First-principles data

| Formula | Space group | Case | Functional | Remark | Result |
|---|---|---|---|---|---|
| hydroxylated Al2O3(0001) of the α phase, with 15.3 bridging OH groups per nm² | - | reaction O-H* + ZrI4 → O-ZrI3* + HI (first ligand exchange), 1.37 nm² cell | rev-vdW-DF2//r2SCAN+rVV10 | r2SCAN+rVV10 missed its lab check on barriers; a higher saddle may lie on the way; a lower path may exist | energy barrier relative to the adsorbed reactants 1.67 eV; E(TS) − E(separated reactants) -0.98 eV; ΔE‡_rev (adsorbed products → TS) 0.75 eV |
| fluorinated m-HfO2(-111) with 18.3 F/nm² | - | reaction Hf(THF)2* + 4 F* → Hf vacancy + HfF4(THF)2(g) at a top Hf atom (originally bonded to 6 F; already out on the surface, 6.3 Å from its lattice site), in a rebuilt form of the surface, 1.31 nm² cell | RPBE//r2SCAN+rVV10 | not checked against measurements; the surface has many rebuilt forms, and lower ones may exist; the surface is metastable, as it has a lower form | energy to desorb the etch product 0.53 eV |
| cubic Al | Fm-3m, no. 225 | S randomly substituted for Al, 12.0 per 100 lattice sites | PBEsol | the lattice partly rebuilt itself on relaxing; a cell changed shape, which a film might not allow | d_min(S–S) 2.98 Å; closest S···Al contact 2.29 Å; d_min(Al–Al) 2.58 Å |
| amorphous In-Ga-Zn-O (In:Ga:Zn = 1:1:2) | - | O atom (bonded to 1 Ga and 2 Zn; 3.77 Å from the defect) at an O vacancy holding one H (charge -1; as H on metal; the missing O was bonded to 1 In, 1 Ga and 2 Zn; nearest metals In at 1.7 Å, Zn at 2.1 Å, Zn at 2.2 Å, Ga at 2.6 Å and Ga at 3.5 Å) | LAK on r2SCAN geometries | such values missed their lab check; a learned potential made the glass; metals trap two of the electrons, and in HSE06 such forms are almost never as stable as charge +1 | ¹⁷O quadrupolar coupling constant C_Q 3.41 MHz |
| bilayer of GaSe-type Ga2SSe (Se-Ga-Ga-S from the bottom) on PtSe2 sliding from AbC AccA to AbC BaaB stacking | - | sites lettered from the bottom, anions in capitals, strained to a common lattice | LDA | not checked against measurements | in-plane lattice parameter a 3.648 Å; shift in the vacuum electrostatic potential step, Δ(V_above − V_below) -156.2 mV; 2D ferroelectric polarization (half the magnitude of the out-of-plane dipole change per area on switching) 0.692 pC/m; sliding energy barrier per cell from AbC BaaB stacking 21.55 meV per unit cell; sliding barrier per area (out of AbC BaaB stacking) 1.870 meV/Å²; interlayer sliding barrier for sliding away from AbC AccA stacking 17.87 meV per unit cell |
| bare β-Si3N4 (0001) surface | - | C atom (in C5MoO5; bonded to O and Mo; one of 3 alike) of reacted Mo(CO)6 (split into C5MoO5 (on N and Si) and CO (on N and Si)), coverage 0.67 per nm² | r2SCAN ΔSCF on r2SCAN+rVV10 geometries | its lab check passed, but had no case like this; the surface is metastable, as it has a lower form; other products may be lower | C 1s binding energy (referenced to the vacuum level of the adsorbate-free surface, calibrated to one measured line) 292.04 eV |
| hydroxylated (001) face of monoclinic-phase ZrO2 bearing 7.5 bridging OH groups per square nanometer | - | surface O atom (bonded to H and 2 Zr, and to Al of the adsorbate; level with the adsorbate-free surface's top heavy atom) beside the adsorbed product of the step O-H* + AlMe2(OiPr) → O-AlMe(OiPr)* + CH4, coverage 0.93 per nm² | r2SCAN+rVV10 | the product may have lower forms | d(O–H) 0.96 Å; length of the shortest oxygen–zirconium bond 2.18 Å; max. O-Zr bond distance 2.30 Å; bond length between surface O and adsorbate Al 2.10 Å |
| acac/NiAl(100) (Al-terminated) | - | 1.49 nm² cell, acac: acetylacetonate | rev-vdW-DF2 | - | work function Φ at 2.7 nm⁻² 3.64 eV; q_Bader per adsorbate (average, 2.7 nm⁻²) -2.31 e; work function Φ at 3.3 nm⁻² 3.25 eV; q_Bader per adsorbate (average, 3.3 nm⁻²) -2.08 e |
| H transfer to the surface, AlH2(N(CH3)2)* → AlH(N(CH3)2)* + H*, on Al/Ru-terminated RuAl(110) | - | - | RPBE//rev-vdW-DF2 | the top lies below the separated reactants or products | barrier height from the adsorbed reactant to the transition state 0.05 eV; apparent activation energy relative to the gas-phase reactant -3.11 eV |
| six-coordinated surface site of ScF3(100) | - | reaction Sc(Me2amd)2* + F* + H(Me2amd)(g) → Sc(Me2amd)3* + HF(g) (Me2amd = N,N'-dimethylacetamidinate) at a top Sc atom (originally bonded to 6 F), 1.62 nm² cell | rev-vdW-DF2//r2SCAN+rVV10 | not checked against measurements; a state may be metastable | reaction energy of the ligand uptake step 1.36 eV |
| reaction ZrHCp2Cl* + H* → ZrCp2Cl* + H2* on Al-terminated D023-ZrAl3(110) | - | - | RPBE//rev-vdW-DF2 | - | ETS − EIS, with the reactants adsorbed separately as the initial state 1.19 eV |
| one Zr adatom on free-standing monolayer 1H-MoS2 with one Mo replaced by Re | - | - | r2SCAN+rVV10 | this method missed its lab check; a lower state that displaces an atom of the sheet isn't counted | adsorption energy at the most stable site, relative to the isolated atom (positive = bound) 3.61 eV; energy relative to bulk Zr at its deepest site 2.35 eV; energy at the most stable site relative to an adatom on the pristine sheet -0.65 eV |
| Ta₁/h-BN monolayer (single adatom) | - | - | transition-state theory on PBEsol with r2SCAN+rVV10's prefactor | the same calculation in r2SCAN+rVV10 missed its lab check on barriers; functionals disagree on its spin | site-to-site jump frequency per path along the easiest direction at 25 °C 5.4e+06 s⁻¹; site-to-site jump frequency per path along the easiest direction at 100 °C 5.3e+07 s⁻¹; site-to-site jump frequency per path along the easiest direction at 250 °C 7.3e+08 s⁻¹; site-to-site jump frequency per path along the easiest direction at 400 °C 3.1e+09 s⁻¹ |
| gaseous SnCl2(NH2) | - | name: amidodichlorotin | binary-encounter-Bethe (BEB) theory on G0W0 levels//ωB97X-D3(BJ) | not checked against measurements | electron energy at the ionization cross section maximum 66 eV |
| NiAl(110)/Ru(0001) coincidence interface containing interstitial carbon | - | one solute atom per 0.93 nm², matched at 8:15 surface cells, rotated by 30°, Ru strained by -0.2% and -2.2% | r2SCAN | this method missed its lab check; an idealized interface, with no sites tried inside the Ru; the conductor would break within itself first | free-surface minus interface segregation energy per solute atom (Rice-Wang, negative = embrittling), with the solute on the Ru fracture surface -0.62 eV; Δ(2γ_int), solute on the Ru fracture surface -0.11 J/m2 |
| 5-coordinated surface site of CrF3 (01-12) | - | reaction Cr* + 3 F* + 2 SiCl4(g) → Cr vacancy + CrFCl2(g) + 2 SiFCl3(g) at a top Cr atom (originally bonded to 5 F), 1.27 nm² cell | RPBE//r2SCAN+rVV10 | r2SCAN+rVV10 missed its lab check on which materials etch; includes a rearrangement of the surface | overall reaction energy, normalised to the number of atoms removed 1.99 eV |
| amorphous In-Zn-O with In:Zn = 5:1 | - | O atom (bonded to 1 In and 2 Zn; 1.98 Å from the defect) at interstitial H (charge +1; as a hydroxyl; nearest metals Zn at 2.5 Å, In at 2.6 Å, In at 2.7 Å, In at 2.9 Å and In at 3.1 Å) | r2SCAN | such values missed their lab check; a learned potential made the glass | ¹⁷O quadrupolar coupling constant C_Q 3.18 MHz; quadrupolar asymmetry 0.28 |
| bixbyite Sc2O3 | - | W_Sc center, on the 8a site with 6 O neighbours at a mean 2.12 Å | r2SCAN with HSE06 band edges | a charge may not be stable | lowest thermodynamically stable charge state -2 e |
| orthorhombic Ca2Pt2Cd | Immm, no. 71 | averaged over orientations, single crystal with fully diffuse surfaces | RPBE + a Boltzmann size-effect model | not checked against measurements; its bulk resistivity comes from a calculation that missed its lab check | 295 K resistivity of a square nanowire, 5 nm × 5 nm cross-section 43.5 μΩ·cm; 295 K resistivity of a square nanowire, 10 nm × 10 nm cross-section 27.0 μΩ·cm; 295 K resistivity of a square nanowire, 20 nm × 20 nm cross-section 18.7 μΩ·cm; 295 K resistivity of a square nanowire, 50 nm × 50 nm cross-section 13.7 μΩ·cm |
| MgO | - | Li_Mg–Na_Mg complex, charge -1, spin 1/2, about Cs symmetry | PBEsol on HSE06 geometries | HSE06, which gave the structure, may spread the hole too far | spin population summed over all Li atoms 0.00 electrons; spin population summed over all Mg atoms -0.01 electrons; spin population summed over all Na atoms 0.00 electrons; spin population summed over all O atoms 1.01 electrons |
| cubic BAs | - | Ni_B center, net spin 2 μB at charge -1 and 1 μB at charge -2 | HSE06 | such values missed their lab check | relaxation energy in charge state -1, from the equilibrium geometry of charge state -2 0.15 eV; Huang–Rhys factor in charge state -1, starting from the geometry of charge state -2 7.6; effective vibrational energy ħΩ of the charge -1 state along the -1/-2 configuration coordinate 20 meV; relaxation energy in charge state -2, from the equilibrium geometry of charge state -1 0.13 eV; Huang–Rhys factor in charge state -2, starting from the geometry of charge state -1 6.7; effective vibrational energy ħΩ of the charge -2 state along the -1/-2 configuration coordinate 19 meV |
| monoclinic Ga2O3 | - | F_O–Li_Ga complex, charge +2, spin 3/2, on the Ga site with 4 O at a mean 1.84 Å and the O site with 4 Ga at a mean 2.01 Å, about Cs symmetry, nucleus: F with 1 Li at 1.79 Å and 1 Ga at 2.10 Å, part of the defect, 3.24 Å from the atom with the most spin | r2SCAN on HSE06 geometries | the ground state is unsure | integrated spin magnetization in the atom's Voronoi volume -0.001 electrons |
| hafnon (HfSiO4) | - | F_O–Ti_Hf complex, charge -1, spin 1, about Cs symmetry, nucleus: Hf with 8 O at 2.10 to 2.31 Å, 3.55 Å from the atom with the most spin | r2SCAN on HSE06 geometries | - | integrated spin magnetization in the atom's Voronoi volume 0.007 electrons |
| GaN | - | Fe_i center, charge +3, 5 unpaired electrons | PBEsol | - | smallest eigenvalue of the on-site force-constant matrix of Fe 12.7 eV/Å²; middle eigenvalue of the on-site force-constant matrix of Fe 18.0 eV/Å²; on-site force constant of Fe along the stiffest direction 18.0 eV/Å² |